Relaxed structures from a DFT study of Nb on Pd's site at the 1/2⟨110⟩ edge dislocation in Pd (Fm-3m)

They can include metastable forms and reference structures, such as a clean host or a free molecule. Learned potentials proposed many of the starting structures, and made any amorphous part.

The defect in the dipole's cell (NbPd743), relaxed in PBEsol with the first 502 atoms held:
744
Lattice="42.7653 0 0 0.0709 26.8455 2.3746 0 0 9.4982" pbc="T T T"
Pd 19.952 1.072 0.744
Pd 17.099 1.223 0.717
Pd 2.759 1.301 0.702
Pd 5.615 1.403 0.681
Pd 8.49 1.445 0.675
Pd 11.375 1.429 0.677
Pd 14.242 1.353 0.69
Pd 17.703 7.836 0.699
Pd 22.799 0.926 0.769
Pd 15.075 7.994 0.783
Pd 4.701 8.055 0.832
Pd 12.482 8.064 0.921
Pd 9.889 8.043 1.013
Pd 7.291 8.064 0.969
Pd 15.761 3.484 1.424
Pd 4.111 3.552 1.403
Pd 7.01 3.616 1.367
Pd 9.948 3.619 1.358
Pd 12.875 3.589 1.381
Pd 21.464 3.19 1.493
Pd 18.623 3.336 1.463
Pd 21.853 9.876 1.502
Pd 19.187 10.027 1.525
Pd 24.655 16.544 1.531
Pd 27.312 16.476 1.466
Pd 16.535 10.191 1.566
Pd 3.267 10.27 1.586
Pd 5.924 10.349 1.65
Pd 13.882 10.313 1.624
Pd 22.004 16.691 1.582
Pd 40.577 16.795 1.613
Pd 0.483 16.94 1.633
Pd 19.348 16.853 1.617
Pd 16.674 16.993 1.633
Pd 3.171 17.056 1.639
Pd 5.872 17.128 1.643
Pd 11.281 17.143 1.644
Pd 13.982 17.092 1.639
Pd 8.577 17.154 1.645
Pd 11.226 10.348 1.686
Pd 8.577 10.352 1.699
Pd 8.475 5.786 1.98
Pd 11.438 5.781 2
Pd 14.426 5.729 2.107
Pd 5.493 5.775 2.059
Pd 28.671 18.769 2.139
Pd 31.27 18.771 2.126
Pd 20.17 5.457 2.229
Pd 17.334 5.599 2.187
Pd 2.546 5.68 2.16
Pd 33.861 18.747 2.239
Pd 22.97 5.331 2.259
Pd 23.247 12.076 2.317
Pd 20.579 12.222 2.337
Pd 26.081 18.765 2.265
Pd 4.317 26.004 2.342
Pd 12.827 26.043 2.337
Pd 7.152 26.075 2.332
Pd 9.99 26.089 2.332
Pd 17.918 12.384 2.362
Pd 1.894 12.47 2.375
Pd 15.253 12.525 2.39
Pd 4.564 12.58 2.404
Pd 7.238 12.622 2.434
Pd 9.909 12.623 2.443
Pd 12.581 12.602 2.422
Pd 36.459 18.837 2.372
Pd 23.479 18.884 2.389
Pd 20.831 19.043 2.447
Pd 39.099 18.989 2.442
Pd 4.473 19.346 2.444
Pd 15.414 19.299 2.449
Pd 7.209 19.397 2.438
Pd 9.945 19.406 2.438
Pd 12.681 19.374 2.441
Pd 27.077 25.413 2.45
Pd 24.215 25.512 2.43
Pd 21.361 25.654 2.402
Pd 41.402 25.748 2.385
Pd 18.509 25.806 2.376
Pd 1.48 25.888 2.362
Pd 15.665 25.943 2.352
Pd 41.786 19.131 2.461
Pd 18.136 19.185 2.457
Pd 1.74 19.254 2.455
Pd 9.933 1.444 3.05
Pd 21.734 7.62 3.048
Pd 21.376 0.997 3.132
Pd 18.526 1.148 3.105
Pd 1.333 1.235 3.09
Pd 15.671 1.293 3.078
Pd 4.186 1.359 3.065
Pd 7.05 1.432 3.051
Pd 12.811 1.399 3.056
Pd 19.036 7.759 3.056
Pd 16.382 7.917 3.107
Pd 3.401 8 3.143
Pd 24.613 14.282 3.111
Pd 21.947 14.417 3.14
Pd 24.219 0.863 3.154
Pd 13.777 8.047 3.224
Pd 19.286 14.579 3.166
Pd 0.533 14.671 3.181
Pd 16.62 14.729 3.186
Pd 3.207 14.797 3.197
Pd 13.942 14.833 3.203
Pd 5.89 14.87 3.212
Pd 8.575 14.893 3.223
Pd 11.259 14.882 3.219
Pd 3.027 21.535 3.233
Pd 16.91 21.475 3.249
Pd 5.805 21.612 3.218
Pd 8.577 21.646 3.212
Pd 11.348 21.633 3.215
Pd 14.124 21.575 3.226
Pd 5.997 8.076 3.279
Pd 22.554 21.204 3.323
Pd 37.345 21.156 3.336
Pd 19.713 21.346 3.279
Pd 40.196 21.293 3.289
Pd 0.238 21.423 3.258
Pd 8.589 8.047 3.383
Pd 11.187 8.053 3.356
Pd 25.473 21.079 3.41
Pd 34.409 21.052 3.43
Pd 28.462 21.038 3.511
Pd 31.424 21.034 3.52
Pd 8.476 3.621 3.733
Pd 11.417 3.611 3.74
Pd 17.194 3.412 3.819
Pd 2.674 3.493 3.799
Pd 14.322 3.546 3.776
Pd 5.555 3.595 3.758
Pd 22.878 3.124 3.88
Pd 20.046 3.261 3.853
Pd 23.193 9.812 3.871
Pd 20.518 9.949 3.886
Pd 17.86 10.109 3.918
Pd 1.941 10.2 3.935
Pd 25.983 16.498 3.874
Pd 23.329 16.611 3.933
Pd 4.595 10.321 3.991
Pd 12.553 10.34 4.032
Pd 15.209 10.262 3.968
Pd 20.678 16.774 3.976
Pd 18.014 16.927 4.001
Pd 41.91 16.87 4
Pd 1.825 17.003 4.012
Pd 15.33 17.049 4.011
Pd 4.52 17.098 4.015
Pd 7.224 17.146 4.019
Pd 12.632 17.124 4.016
Pd 9.929 17.153 4.02
Pd 21.264 23.466 4.046
Pd 18.42 23.614 4.015
Pd 41.49 23.557 4.024
Pd 1.553 23.69 3.998
Pd 15.594 23.741 3.99
Pd 4.367 23.796 3.978
Pd 12.782 23.831 3.973
Pd 7.174 23.86 3.968
Pd 9.977 23.872 3.967
Pd 9.901 10.349 4.076
Pd 7.252 10.355 4.055
Pd 27.017 23.224 4.127
Pd 29.948 23.201 4.147
Pd 32.884 23.208 4.133
Pd 24.128 23.321 4.086
Pd 35.778 23.281 4.095
Pd 38.644 23.414 4.054
Pd 6.989 5.788 4.382
Pd 9.954 5.783 4.352
Pd 12.933 5.767 4.423
Pd 4.006 5.738 4.491
Pd 15.892 5.67 4.529
Pd 29.97 18.778 4.488
Pd 32.567 18.753 4.546
Pd 21.572 5.391 4.62
Pd 18.758 5.527 4.585
Pd 27.376 18.756 4.569
Pd 21.912 12.145 4.7
Pd 19.249 12.303 4.723
Pd 24.784 18.811 4.709
Pd 35.158 18.776 4.685
Pd 42.824 25.82 4.747
Pd 17.086 25.878 4.738
Pd 2.899 25.951 4.726
Pd 5.735 26.046 4.71
Pd 14.246 25.999 4.718
Pd 8.571 26.089 4.706
Pd 11.409 26.073 4.708
Pd 3.228 12.533 4.763
Pd 16.587 12.46 4.75
Pd 5.901 12.609 4.794
Pd 8.574 12.625 4.817
Pd 11.244 12.617 4.81
Pd 13.917 12.572 4.78
Pd 37.772 18.913 4.79
Pd 22.162 18.965 4.8
Pd 19.489 19.117 4.83
Pd 40.437 19.062 4.831
Pd 0.378 19.195 4.834
Pd 16.778 19.246 4.829
Pd 3.105 19.305 4.824
Pd 14.048 19.342 4.819
Pd 5.841 19.377 4.815
Pd 8.577 19.406 4.812
Pd 11.313 19.395 4.813
Pd 25.645 25.455 4.817
Pd 22.787 25.58 4.791
Pd 19.934 25.73 4.764
Pd 5.615 1.403 5.43
Pd 8.49 1.445 5.424
Pd 11.375 1.429 5.426
Pd 14.242 1.353 5.44
Pd 20.381 7.686 5.423
Pd 17.703 7.836 5.448
Pd 22.799 0.926 5.518
Pd 19.952 1.072 5.493
Pd 17.099 1.223 5.466
Pd 2.759 1.301 5.452
Pd 15.075 7.994 5.532
Pd 23.279 14.343 5.501
Pd 20.617 14.498 5.528
Pd 4.701 8.055 5.581
Pd 1.869 14.739 5.564
Pd 17.954 14.658 5.551
Pd 4.548 14.841 5.579
Pd 15.282 14.788 5.569
Pd 7.233 14.886 5.593
Pd 9.917 14.891 5.597
Pd 12.601 14.864 5.586
Pd 18.308 21.413 5.638
Pd 41.603 21.359 5.647
Pd 1.634 21.482 5.619
Pd 15.515 21.529 5.611
Pd 4.417 21.579 5.599
Pd 7.191 21.635 5.588
Pd 9.963 21.645 5.587
Pd 12.735 21.609 5.594
Pd 7.291 8.064 5.718
Pd 12.482 8.064 5.67
Pd 24 21.135 5.733
Pd 35.89 21.095 5.75
Pd 38.778 21.224 5.683
Pd 21.126 21.276 5.673
Pd 9.889 8.043 5.763
Pd 26.969 21.048 5.843
Pd 29.944 21.037 5.902
Pd 32.912 21.034 5.86
Pd 7.01 3.616 6.116
Pd 9.948 3.619 6.107
Pd 12.875 3.589 6.13
Pd 21.464 3.19 6.242
Pd 18.623 3.336 6.212
Pd 15.761 3.484 6.173
Pd 4.111 3.552 6.153
Pd 27.312 16.476 6.215
Pd 21.853 9.876 6.251
Pd 19.187 10.027 6.274
Pd 16.535 10.191 6.316
Pd 3.267 10.27 6.336
Pd 24.655 16.544 6.28
Pd 22.004 16.691 6.331
Pd 5.771 23.834 6.346
Pd 8.575 23.873 6.341
Pd 11.379 23.858 6.343
Pd 5.924 10.349 6.399
Pd 11.226 10.348 6.435
Pd 13.882 10.313 6.373
Pd 8.577 10.352 6.448
Pd 40.577 16.795 6.362
Pd 0.483 16.94 6.382
Pd 19.348 16.853 6.366
Pd 16.674 16.993 6.382
Pd 3.171 17.056 6.388
Pd 5.872 17.128 6.392
Pd 11.281 17.143 6.393
Pd 13.982 17.092 6.388
Pd 8.577 17.154 6.395
Pd 37.213 23.344 6.448
Pd 22.693 23.391 6.439
Pd 19.839 23.541 6.404
Pd 40.069 23.486 6.413
Pd 0.141 23.626 6.385
Pd 2.961 23.748 6.362
Pd 17.005 23.681 6.376
Pd 14.187 23.792 6.355
Pd 28.478 23.206 6.516
Pd 31.42 23.2 6.519
Pd 34.336 23.234 6.49
Pd 25.568 23.262 6.482
Pd 8.475 5.786 6.729
Pd 11.438 5.781 6.749
Pd 5.493 5.775 6.808
Pd 17.334 5.599 6.937
Pd 2.546 5.68 6.909
Pd 14.426 5.729 6.856
Pd 28.671 18.769 6.888
Pd 31.27 18.771 6.875
Pd 22.97 5.331 7.008
Pd 20.17 5.457 6.978
Pd 33.861 18.747 6.988
Pd 26.081 18.765 7.015
Pd 23.247 12.076 7.066
Pd 20.579 12.222 7.086
Pd 17.918 12.384 7.111
Pd 1.894 12.47 7.124
Pd 15.253 12.525 7.139
Pd 36.459 18.837 7.121
Pd 23.479 18.884 7.138
Pd 41.402 25.748 7.134
Pd 18.509 25.806 7.125
Pd 1.48 25.888 7.111
Pd 15.665 25.943 7.102
Pd 4.317 26.004 7.091
Pd 12.827 26.043 7.086
Pd 7.152 26.075 7.082
Pd 9.99 26.089 7.081
Pd 4.564 12.58 7.153
Pd 7.238 12.622 7.183
Pd 9.909 12.623 7.192
Pd 12.581 12.602 7.171
Pd 20.831 19.043 7.196
Pd 39.099 18.989 7.191
Pd 41.786 19.131 7.21
Pd 18.136 19.185 7.206
Pd 1.74 19.254 7.204
Pd 4.473 19.346 7.193
Pd 15.414 19.299 7.198
Pd 7.209 19.397 7.187
Pd 9.945 19.406 7.187
Pd 12.681 19.374 7.19
Pd 27.077 25.413 7.199
Pd 24.215 25.512 7.179
Pd 21.361 25.654 7.152
Pd 1.333 1.235 7.839
Pd 15.671 1.293 7.827
Pd 4.186 1.359 7.814
Pd 7.05 1.432 7.799
Pd 9.933 1.444 7.799
Pd 12.811 1.399 7.805
Pd 21.734 7.62 7.797
Pd 19.036 7.759 7.804
Pd 24.219 0.863 7.903
Pd 21.376 0.997 7.88
Pd 18.526 1.148 7.854
Pd 16.382 7.917 7.856
Pd 3.401 8 7.892
Pd 24.613 14.282 7.861
Pd 21.947 14.417 7.889
Pd 19.286 14.579 7.915
Pd 0.533 14.671 7.93
Pd 16.62 14.729 7.935
Pd 3.207 14.797 7.946
Pd 13.777 8.047 7.973
Pd 5.997 8.076 8.028
Pd 13.942 14.833 7.953
Pd 5.89 14.87 7.961
Pd 8.575 14.893 7.972
Pd 11.259 14.883 7.968
Pd 19.713 21.346 8.029
Pd 40.196 21.293 8.038
Pd 0.238 21.423 8.007
Pd 3.027 21.535 7.982
Pd 16.91 21.475 7.998
Pd 5.805 21.612 7.967
Pd 8.577 21.646 7.961
Pd 11.348 21.633 7.964
Pd 14.124 21.575 7.975
Pd 8.589 8.047 8.132
Pd 11.187 8.053 8.105
Pd 22.554 21.204 8.073
Pd 37.345 21.156 8.085
Pd 25.473 21.079 8.159
Pd 34.409 21.052 8.179
Pd 28.462 21.038 8.261
Pd 31.423 21.034 8.269
Pd 2.674 3.493 8.548
Pd 14.322 3.546 8.525
Pd 5.555 3.595 8.507
Pd 8.476 3.621 8.482
Pd 11.417 3.611 8.489
Pd 22.878 3.124 8.629
Pd 20.046 3.261 8.602
Pd 17.194 3.412 8.568
Pd 23.193 9.812 8.62
Pd 20.518 9.949 8.635
Pd 25.983 16.498 8.622
Pd 17.86 10.109 8.667
Pd 1.941 10.2 8.684
Pd 4.595 10.321 8.74
Pd 15.209 10.262 8.717
Pd 23.329 16.611 8.682
Pd 20.678 16.774 8.725
Pd 18.014 16.927 8.75
Pd 41.91 16.87 8.749
Pd 1.553 23.69 8.748
Pd 15.594 23.741 8.739
Pd 4.367 23.796 8.727
Pd 12.782 23.831 8.722
Pd 7.174 23.86 8.717
Pd 9.977 23.872 8.716
Pd 9.901 10.349 8.825
Pd 12.553 10.34 8.781
Pd 7.252 10.355 8.804
Pd 1.825 17.003 8.761
Pd 15.33 17.049 8.76
Pd 4.52 17.098 8.764
Pd 7.224 17.146 8.768
Pd 12.632 17.124 8.765
Pd 9.929 17.153 8.769
Pd 24.128 23.321 8.835
Pd 35.778 23.281 8.844
Pd 38.644 23.414 8.804
Pd 21.264 23.466 8.795
Pd 18.42 23.614 8.764
Pd 41.49 23.557 8.773
Pd 27.017 23.224 8.877
Pd 29.948 23.201 8.896
Pd 32.884 23.208 8.882
Pd 6.989 5.788 9.131
Pd 9.954 5.783 9.101
Pd 4.006 5.738 9.24
Pd 12.933 5.767 9.172
Pd 29.97 18.778 9.237
Pd 18.758 5.527 9.334
Pd 15.892 5.67 9.278
Pd 27.376 18.756 9.318
Pd 32.567 18.753 9.295
Pd 21.572 5.391 9.368
Pd 21.912 12.145 9.449
Pd 35.158 18.776 9.434
Pd 19.249 12.303 9.472
Pd 3.228 12.533 9.512
Pd 16.587 12.46 9.499
Pd 5.901 12.609 9.543
Pd 13.917 12.572 9.529
Pd 24.784 18.811 9.458
Pd 37.772 18.913 9.539
Pd 22.162 18.965 9.549
Pd 22.787 25.58 9.54
Pd 19.934 25.73 9.513
Pd 42.824 25.82 9.496
Pd 17.086 25.878 9.487
Pd 2.899 25.951 9.474
Pd 5.735 26.046 9.459
Pd 14.246 25.999 9.467
Pd 8.571 26.089 9.455
Pd 11.409 26.073 9.457
Pd 8.574 12.625 9.566
Pd 11.244 12.617 9.559
Pd 19.489 19.117 9.579
Pd 40.437 19.062 9.58
Pd 0.378 19.195 9.583
Pd 16.778 19.246 9.578
Pd 3.105 19.305 9.573
Pd 14.048 19.342 9.568
Pd 5.841 19.377 9.564
Pd 8.577 19.406 9.561
Pd 11.313 19.395 9.562
Pd 25.645 25.455 9.565
Pd 20.381 7.686 10.172
Pd 23.279 14.343 10.25
Pd 20.617 14.498 10.277
Pd 1.869 14.739 10.313
Pd 17.954 14.658 10.3
Pd 4.548 14.841 10.328
Pd 15.282 14.788 10.318
Pd 7.233 14.886 10.342
Pd 9.917 14.891 10.346
Pd 12.601 14.864 10.335
Pd 4.417 21.579 10.348
Pd 7.191 21.635 10.337
Pd 9.963 21.645 10.336
Pd 12.735 21.609 10.343
Pd 38.778 21.224 10.432
Pd 21.126 21.276 10.422
Pd 18.308 21.413 10.386
Pd 41.603 21.359 10.396
Pd 1.634 21.482 10.368
Pd 15.515 21.529 10.36
Pd 24 21.135 10.482
Pd 35.89 21.095 10.499
Pd 26.969 21.048 10.592
Pd 32.912 21.034 10.609
Pd 29.944 21.037 10.651
Pd 0.141 23.626 11.134
Pd 2.961 23.748 11.111
Pd 17.005 23.681 11.125
Pd 5.771 23.834 11.095
Pd 14.187 23.792 11.104
Pd 8.575 23.873 11.09
Pd 11.379 23.858 11.092
Pd 34.336 23.234 11.239
Pd 25.568 23.262 11.231
Pd 37.213 23.344 11.197
Pd 22.693 23.391 11.188
Pd 19.839 23.541 11.153
Pd 40.069 23.486 11.162
Pd 28.478 23.206 11.265
Pd 31.42 23.2 11.267
Pd 42.673 1.164 0.728
Pd 28.56 7.422 0.69
Pd 31.289 7.417 0.69
Pd 25.825 7.469 0.686
Pd 34.033 7.451 0.688
Pd 36.776 7.528 0.679
Pd 23.094 7.56 0.677
Pd 2.091 7.926 0.721
Pd 28.474 0.742 0.795
Pd 31.313 0.731 0.799
Pd 25.638 0.81 0.788
Pd 34.15 0.776 0.8
Pd 36.986 0.882 0.777
Pd 39.828 1.018 0.752
Pd 1.242 3.425 1.444
Pd 29.905 2.946 1.538
Pd 27.102 2.982 1.532
Pd 32.706 2.964 1.535
Pd 35.516 3.033 1.524
Pd 24.289 3.066 1.517
Pd 38.33 3.144 1.504
Pd 41.158 3.281 1.476
Pd 27.237 9.69 1.485
Pd 29.939 9.667 1.481
Pd 32.645 9.677 1.487
Pd 35.35 9.73 1.491
Pd 24.539 9.759 1.492
Pd 38.045 9.832 1.49
Pd 40.721 9.967 1.504
Pd 0.616 10.121 1.537
Pd 35.271 16.511 1.516
Pd 37.923 16.639 1.572
Pd 39.639 5.415 2.246
Pd 42.452 5.545 2.211
Pd 25.756 5.237 2.28
Pd 28.533 5.186 2.293
Pd 31.304 5.179 2.294
Pd 34.073 5.214 2.276
Pd 36.85 5.299 2.271
Pd 28.609 11.934 2.282
Pd 31.292 11.931 2.278
Pd 25.926 11.977 2.299
Pd 33.978 11.962 2.286
Pd 36.66 12.038 2.304
Pd 39.333 12.166 2.322
Pd 41.996 12.319 2.347
Pd 35.701 25.473 2.437
Pd 38.554 25.602 2.41
Pd 29.957 25.374 2.454
Pd 32.838 25.392 2.453
Pd 40.852 7.707 3.043
Pd 38.412 0.941 3.137
Pd 41.251 1.09 3.115
Pd 27.19 7.441 3.065
Pd 29.927 7.416 3.073
Pd 32.677 7.429 3.087
Pd 24.456 7.509 3.055
Pd 35.39 7.483 3.08
Pd 38.134 7.582 3.055
Pd 0.77 7.849 3.063
Pd 27.286 14.213 3.079
Pd 29.957 14.197 3.058
Pd 32.629 14.201 3.068
Pd 35.302 14.25 3.098
Pd 37.971 14.366 3.129
Pd 29.889 0.723 3.17
Pd 32.73 0.749 3.173
Pd 27.056 0.769 3.168
Pd 35.569 0.826 3.162
Pd 40.634 14.518 3.157
Pd 42.581 3.353 3.835
Pd 28.639 16.471 3.813
Pd 31.288 16.467 3.804
Pd 31.303 2.944 3.91
Pd 25.696 3.018 3.9
Pd 28.503 2.957 3.911
Pd 34.11 2.996 3.903
Pd 36.925 3.08 3.887
Pd 39.743 3.21 3.865
Pd 25.884 9.719 3.864
Pd 28.584 9.675 3.858
Pd 31.287 9.672 3.854
Pd 33.998 9.677 3.873
Pd 36.704 9.779 3.861
Pd 39.389 9.898 3.87
Pd 42.055 10.044 3.893
Pd 33.941 16.476 3.857
Pd 36.597 16.565 3.92
Pd 39.249 16.717 3.969
Pd 24.362 5.278 4.644
Pd 38.242 5.353 4.635
Pd 41.046 5.478 4.603
Pd 1.111 5.612 4.563
Pd 27.141 5.205 4.662
Pd 29.919 5.176 4.669
Pd 32.703 5.213 4.67
Pd 35.445 5.272 4.66
Pd 29.949 11.93 4.653
Pd 32.635 11.933 4.657
Pd 24.585 12.02 4.683
Pd 27.266 11.951 4.665
Pd 35.319 11.984 4.671
Pd 37.998 12.098 4.688
Pd 40.666 12.243 4.709
Pd 0.562 12.398 4.736
Pd 28.513 25.384 4.827
Pd 31.399 25.375 4.829
Pd 34.272 25.425 4.823
Pd 37.129 25.532 4.799
Pd 39.981 25.673 4.771
Pd 28.552 7.423 5.439
Pd 31.322 7.417 5.44
Pd 25.815 7.47 5.434
Nb 34.033 7.452 5.438
Pd 36.744 7.526 5.429
Pd 23.092 7.56 5.426
Pd 39.503 7.641 5.417
Pd 42.206 7.776 5.422
Pd 28.622 14.202 5.44
Pd 31.292 14.196 5.434
Pd 28.475 0.741 5.545
Pd 31.313 0.733 5.548
Pd 25.639 0.81 5.537
Pd 34.15 0.786 5.543
Pd 36.987 0.883 5.526
Pd 39.827 1.017 5.502
Pd 42.673 1.164 5.477
Pd 2.094 7.926 5.47
Pd 25.949 14.239 5.47
Pd 33.965 14.212 5.457
Pd 36.639 14.3 5.489
Pd 39.303 14.442 5.518
Pd 41.965 14.597 5.545
Pd 41.161 3.28 6.225
Pd 1.243 3.424 6.193
Pd 27.234 9.691 6.234
Pd 29.941 9.667 6.228
Pd 32.655 9.657 6.226
Pd 35.34 9.71 6.23
Pd 24.536 9.761 6.243
Pd 38.043 9.832 6.237
Pd 29.963 16.473 6.174
Pd 32.613 16.465 6.2
Pd 29.904 2.945 6.286
Pd 27.099 2.981 6.281
Pd 32.708 2.969 6.284
Pd 35.514 3.038 6.273
Pd 24.288 3.066 6.266
Pd 38.331 3.143 6.251
Pd 40.724 9.968 6.253
Pd 0.618 10.123 6.287
Pd 35.27 16.508 6.264
Pd 37.923 16.64 6.321
Pd 25.752 5.236 7.029
Pd 28.527 5.183 7.038
Pd 31.297 5.174 7.042
Pd 34.074 5.237 7.018
Pd 36.857 5.293 7.02
Pd 39.645 5.412 6.991
Pd 42.455 5.544 6.959
Pd 28.608 11.937 7.032
Pd 31.29 11.934 7.03
Pd 25.925 11.978 7.048
Pd 33.977 11.95 7.039
Pd 36.662 12.04 7.055
Pd 39.333 12.168 7.072
Pd 41.996 12.32 7.097
Pd 29.956 25.373 7.204
Pd 32.839 25.394 7.203
Pd 35.701 25.474 7.187
Pd 38.554 25.601 7.159
Pd 27.189 7.439 7.81
Pd 29.927 7.413 7.806
Pd 32.676 7.429 7.791
Pd 24.456 7.51 7.806
Pd 35.391 7.483 7.785
Pd 38.136 7.578 7.789
Pd 40.853 7.705 7.789
Pd 0.77 7.849 7.814
Pd 27.285 14.214 7.828
Pd 29.955 14.203 7.809
Pd 32.628 14.201 7.816
Pd 35.303 14.25 7.846
Pd 29.895 0.73 7.922
Pd 27.057 0.769 7.917
Pd 32.733 0.751 7.922
Pd 35.567 0.828 7.912
Pd 38.405 0.948 7.889
Pd 41.249 1.091 7.864
Pd 37.974 14.372 7.879
Pd 40.635 14.519 7.907
Pd 25.696 3.018 8.65
Pd 36.921 3.085 8.639
Pd 39.742 3.211 8.614
Pd 42.581 3.352 8.585
Pd 25.887 9.718 8.613
Pd 28.59 9.672 8.604
Pd 31.295 9.667 8.604
Pd 33.999 9.7 8.615
Pd 36.697 9.774 8.61
Pd 39.383 9.895 8.616
Pd 42.052 10.043 8.642
Pd 28.638 16.472 8.562
Pd 31.287 16.47 8.553
Pd 33.941 16.477 8.605
Pd 31.306 2.949 8.662
Pd 28.504 2.958 8.66
Pd 34.11 2.99 8.66
Pd 36.597 16.568 8.669
Pd 39.249 16.718 8.718
Pd 1.108 5.613 9.313
Pd 27.144 5.205 9.41
Pd 29.915 5.175 9.416
Pd 32.686 5.194 9.407
Pd 24.364 5.279 9.395
Pd 35.463 5.254 9.397
Pd 38.246 5.353 9.381
Pd 41.043 5.478 9.352
Pd 27.267 11.95 9.413
Pd 29.95 11.93 9.401
Pd 32.634 11.94 9.406
Pd 24.585 12.019 9.432
Pd 35.32 11.991 9.421
Pd 37.998 12.098 9.436
Pd 40.665 12.241 9.457
Pd 0.562 12.397 9.485
Pd 37.128 25.534 9.548
Pd 39.979 25.674 9.521
Pd 28.515 25.386 9.577
Pd 31.4 25.378 9.578
Pd 34.272 25.427 9.571
Pd 39.495 7.641 10.166
Pd 42.196 7.776 10.172
Pd 25.949 14.238 10.219
Pd 28.622 14.201 10.189
Pd 31.292 14.198 10.182
Pd 33.966 14.224 10.202
Pd 36.638 14.303 10.237
Pd 39.304 14.441 10.268
Pd 41.966 14.596 10.294
Pd 29.963 16.472 10.924
Pd 32.613 16.468 10.949
